Calculated properties

r²SCAN+rVV10 run on C27H26O5S (space group P1) finished: n-type DOS effective mass = 3.5 m_0, effective density of states at the conduction band edge at room temperature = 1.6e+20 cm^-3, CB1–CB2 separation = 0.08 eV, mh = 2.9 m_0, effective hole mass for density of states calculations = 5.1 m_0, effective density of states in the valence band at room temperature = 2.9e+20 cm^-3
DFT-r2SCAN run on tetragonal GaZnTa4 (space group P4/mcc, no. 124) finished: unscreened Drude plasma frequency ħω_p = 3.72 eV, lowest of the three principal unscreened plasma energies = 3.05 eV, first (lowest) plasmon energy = 19.49 eV, solar absorptance at zero transmittance = 45 %, visible light transmittance of a 10 nm film = 20 %, width of the photon-energy range with hyperbolic dispersion = 0.00 eV
r²SCAN+rVV10 run on CsPaBr4 (space group C2/m) finished: formation energy = -1.8 eV atom⁻¹
r²SCAN+rVV10 run on triclinic Ta2CrTe6 (space group P-1, no. 2) finished: formation energy = -0.4 eV atom⁻¹